First-principles data

An O atom (bonded to 1 In, 1 Ga and 1 Zn; to 1 In, 2 Ga and 1 Zn without the defect; 3.22 Å from the defect) at interstitial H (charge -1; as a hydroxyl; nearest metals Zn at 2.2 Å, Zn at 2.3 Å, Ga at 2.4 Å, In at 2.7 Å and In at 3.0 Å) in amorphous-phase InGaZnO4 was studied in LAK on r2SCAN geometries (remark: such values missed their lab check; a learned potential made the glass; it may ionize in a larger cell; metals trap two of the electrons, and in HSE06 such forms are almost never as stable as charge +1; includes a lasting rearrangement of the glass), where its ¹⁷O quadrupolar coupling constant C_Q equals -3.83 MHz.